First-principles data

Within DFT-r2SCAN, MnCuZnGa in Pmmm, orthorhombic is found to have a PDOS(E_F) of manganese 3d orbitals per eV per atom of Mn of 0.43, a PDOS(E_F) of copper 3d orbitals per eV per atom of Cu of 0.079, a PDOS(E_F) of zinc 3d orbitals per eV per atom of Zn of 0.009, a PDOS(E_F) of gallium 4s orbitals per eV per atom of Ga of 0.031 and a PDOS(E_F) of gallium 4p orbitals per eV per atom of Ga of 0.29.
InNbTe2 in P-6m2 was studied in r2SCAN+rVV10, where its mean net atomic charge of In from Bader analysis equals 0.23 e, its mean net atomic charge of Nb from Bader analysis equals 1.12 e and its mean net atomic charge of Te from Bader analysis equals -0.68 e.
strontium monofluorophosphate in P2_1/c, monoclinic was studied in DFT-r2SCAN, where its mean net atomic charge of Sr from Bader analysis equals 1.72 e, its mean net atomic charge of P from Bader analysis equals 3.87 e, its mean net atomic charge of O from Bader analysis equals -1.58 e and its mean net atomic charge of F from Bader analysis equals -0.86 e.
Mg2Pd3Si in R-3m, rhombohedral was studied in DFT-r2SCAN, where its average volume per atom equals 16.0 Å³/atom.
Within DFT-r2SCAN, Mg2Pd2Al3 in C2/m is found to have a formation energy from the elements of -0.60 eV per atom.
Na2Co(PO4)F in Pbcn, orthorhombic was studied in r2SCAN+U, where its electric field gradient (EFG) V_zz at cobalt nuclei equals 9.07 ×10²¹ V/m², its asymmetry parameter η of the Co EFG tensor equals 0.26, its size of the Co NMR quadrupolar coupling C_Q equals 92.2 MHz, its frequency of the uppermost Co NQR line equals 19.6 MHz, its electric field gradient (EFG) V_zz at phosphorus nuclei equals -1.96 ×10²¹ V/m² and its asymmetry parameter η of the P EFG tensor equals 0.39.
Cs2ZnS2 in Ibam was studied in r2SCAN+rVV10, where its mean net atomic charge of Cs from Bader analysis equals 0.78 e, its mean net atomic charge of Zn from Bader analysis equals 0.88 e and its mean net atomic charge of S from Bader analysis equals -1.22 e.
MgAl2SnO6 in R3, rhombohedral was studied in r2SCAN + spin-orbit coupling, where its valence-band spin splitting equals 7 meV and its conduction-band spin splitting equals 0.00 meV.
SrThBr6 in C2/m was studied in r2SCAN+rVV10, where its in-plane m_e* equals 37 m_0, its m*_DOS (electrons) equals 16 m_0, its N_c at 300 K equals 1.7e+21 cm⁻³, its spacing of the two lowest CBs equals 0.05 eV, its m_h* equals 4.5 m_0 and its in-plane hole effective mass equals 5.0 m_0.
La15GdO24 in C2 was studied in DFT-r2SCAN, where its effective mass of electrons at an angle of 9° to the crystallographic a axis equals 0.75 m_0 and its m_e* perpendicular to that axis equals 0.73 m_0.
TbRhZn in Pnma, orthorhombic was studied in DFT-r2SCAN, where its width of the energy range where the principal components of Re ε differ in sign equals 0.00 eV and its ⟨ε_2^inter⟩ (800–2500 nm) equals 37.
Within r2SCAN+rVV10, RbNbS3 in Cmc21 is found to have a mean atoms-in-molecules (AIM) basin volume for Rb of 27.6 Å³, a mean atoms-in-molecules (AIM) basin volume for Nb of 12.5 Å³ and a mean atoms-in-molecules (AIM) basin volume for S of 31.1 Å³.
RbMnF4 in P2_1/c, monoclinic was studied in r2SCAN+U, where its K/G equals 1.92, its longitudinal sound velocity equals 4.26 km/s, its speed of sound (transverse waves) equals 2.36 km/s, its mean sound velocity v_m equals 2.63 km/s, its Debye temperature θ_D equals 315 K and its κ_min equals 0.81 W m⁻¹ K⁻¹.
Within DFT-r2SCAN, Pd3Cu2Si in Cmmm, orthorhombic is found to have an average volume per atom of 13.3 Å³/atom.
La2NiPt3Zn4 in P-4m2, tetragonal was studied in DFT-r2SCAN, where its ε_2^inter(0.5 eV) equals 84, its ε_2^inter(0.75 eV) equals 71, its ε_2^inter(1 eV) equals 37, its ε_2^inter(1.25 eV) equals 24, its ε_2^inter(1.5 eV) equals 22 and its ε_2^inter(2 eV) equals 14.
Within DFT-r2SCAN, ScHfAs2 in R-3m, rhombohedral is found to have an ε_2^inter(3 eV) of 11 and an ε_2^inter(5 eV) of 11.